{"formula": "HfZrV4H8", "sg": "I-4", "xc": "BLYP", "density of electronic states g(E) within roughly 0.4 eV on either side of the Fermi level [states/eV per atom]": 0.528, "formation energy referenced to the I41/a phases of HfV2H4 and ZrV2H4 [meV/atom]": -0.425}
{"formula": "TaMoCo6", "sg": "P4/mmm, No. 123", "xc": "r2SCAN", "density of electronic states g(E) within roughly 0.4 eV on either side of the Fermi level [states/eV per atom]": 0.787}
{"formula": "TaMoN2", "sg": "P3, No. 143", "xc": "r2SCAN", "density of electronic states g(E) within roughly 0.4 eV on either side of the Fermi level [states/eV per atom]": 0.499}
{"formula": "VNiSi", "sg": "F-43m, No. 216", "case": "Nb-on-vanadium substitution (Nb(V)), sublattice concentration 1/8", "xc": "PBE", "remark": "doubtful", "density of electronic states g(E) within roughly 0.4 eV on either side of the Fermi level [states/eV per atom]": 0.941, "degree of spin polarisation around EF [%]": 69.29}
{"formula": "MoSiC2", "sg": "P63mc, No. 186", "xc": "TPSS", "remark": "doubtful: the average over energy may be far from the value at the Fermi level itself, and can even change the other way", "density of electronic states g(E) within roughly 0.4 eV on either side of the Fermi level [states/eV per atom]": 0.499}
{"formula": "Hf5C4N", "sg": "R-3m, No. 166", "xc": "PBEsol", "density of electronic states g(E) within roughly 0.4 eV on either side of the Fermi level [states/eV per atom]": 0.155}
{"formula": "hexagonal MoP", "case": "Se-on-P substitution (Se(P)), 1-in-18 doping, with +2% equibiaxial strain parallel to (0001)", "xc": "PBE", "density of electronic states g(E) within roughly 0.4 eV on either side of the Fermi level [states/eV per atom]": 0.441}
{"formula": "TiVRuC", "sg": "P-3m1, No. 164", "xc": "r2SCAN", "density of electronic states g(E) within roughly 0.4 eV on either side of the Fermi level [states/eV per atom]": 0.664}
{"formula": "cubic ReO3", "sg": "Pm-3m", "xc": "optB88-vdW", "remark": "doubtful", "density of electronic states g(E) within roughly 0.4 eV on either side of the Fermi level [states/eV per atom]": 0.220}
{"formula": "In2Sb2SeTe5", "sg": "Cm", "case": "Bi substituting for Te (site 4 of 5), 20% Bi", "xc": "PBEsol+D3(BJ)", "density of electronic states g(E) within roughly 0.4 eV on either side of the Fermi level [states/eV per atom]": 0.370}
{"formula": "Hf3Si2", "sg": "P4/mbm, No. 127", "xc": "r2SCAN", "density of electronic states g(E) within roughly 0.4 eV on either side of the Fermi level [states/eV per atom]": 0.617}
{"formula": "TaW3Si3Ge", "sg": "Pmm2", "xc": "PBEsol", "density of electronic states g(E) within roughly 0.4 eV on either side of the Fermi level [states/eV per atom]": 0.589}
{"formula": "CoPt3Pd8Ni4", "sg": "R3m, No. 160", "xc": "PBEsol", "remark": "doubtful", "density of electronic states g(E) within roughly 0.4 eV on either side of the Fermi level [states/eV per atom]": 1.372}
{"formula": "NbMoPt4Si6", "sg": "Pm, No. 6", "xc": "PBEsol", "density of electronic states g(E) within roughly 0.4 eV on either side of the Fermi level [states/eV per atom]": 0.228}
{"formula": "CoPt2NiSi4", "sg": "Pm, No. 6", "case": "neutral Si vacancy (V(Si)) (site 2 of 4), 32 atoms per supercell", "xc": "r2SCAN", "density of electronic states g(E) within roughly 0.4 eV on either side of the Fermi level [states/eV per atom]": 0.301}
{"formula": "LiB4Ge", "sg": "Pmmm, No. 47", "case": "neutral Li-on-Ge antisite defect (Li(Ge)), 24 atoms per supercell", "xc": "r2SCAN", "density of electronic states g(E) within roughly 0.4 eV on either side of the Fermi level [states/eV per atom]": 0.230}
{"formula": "MgGa3", "sg": "P63/mmc, No. 194", "case": "neutral Mg vacancy (V(Mg)), 24 atoms per supercell", "xc": "r2SCAN", "remark": "doubtful", "density of electronic states g(E) within roughly 0.4 eV on either side of the Fermi level [states/eV per atom]": 0.395}
{"formula": "SrIr2", "sg": "I41/amd", "case": "La substituting for Sr, under -1% of biaxial strain in the (001) plane, 12.5% La", "xc": "PBE", "density of electronic states g(E) within roughly 0.4 eV on either side of the Fermi level [states/eV per atom]": 0.920}
{"formula": "arsenolamprite (As)", "xc": "PBE+D3(BJ)", "density of electronic states g(E) within roughly 0.4 eV on either side of the Fermi level [states/eV per atom]": 0.125}
{"formula": "TaWS3Se", "sg": "P3m1", "xc": "rev-vdW-DF2", "density of electronic states g(E) within roughly 0.4 eV on either side of the Fermi level [states/eV per atom]": 0.345}
{"formula": "MAX-phase Ti2CGe", "case": "Mo-on-Ti substitution (Mo(Ti)), sublattice concentration 1/16", "xc": "r2SCAN", "density of electronic states g(E) within roughly 0.4 eV on either side of the Fermi level [states/eV per atom]": 0.422}
{"formula": "Fe3Co2Ni", "sg": "P4/mmm, No. 123", "xc": "r2SCAN", "density of electronic states g(E) within roughly 0.4 eV on either side of the Fermi level [states/eV per atom]": 0.709, "degree of spin polarisation around EF [%]": -62.06, "largest local spin magnetic moment μ_spin [μ_B]": 3.131}
{"formula": "rock-salt InP", "sg": "Fm-3m", "xc": "r2SCAN", "remark": "doubtful", "density of electronic states g(E) within roughly 0.4 eV on either side of the Fermi level [states/eV per atom]": 0.427}
{"formula": "ZrSSe", "sg": "P-6m2, No. 187", "case": "neutral Zr vacancy (V(Zr)) (next to 6 S), 24 atoms per supercell", "xc": "GFN1-xTB (tight binding)", "remark": "doubtful: it relaxed to a cell whose proportions differ from the given one's by over 8%", "density of electronic states g(E) within roughly 0.4 eV on either side of the Fermi level [states/eV per atom]": 0.553}